DFT results

With r2SCAN, we obtain for interstitial H next to interstitial O in beta-Si3N4 (P63/m) (net spin 1 μB at charge -2 and 0 μB at charge -3, in a metastable form at charge -2) (remark: one charge is never the lowest (negative U); the pair isn't bound at some charges) an offset ΔQ of the potential energy curve minima for charge states -2 and -3 of 1.62 amu^½ Å and a largest single-atom relaxation between charge states -2 and -3 of 0.29 Å.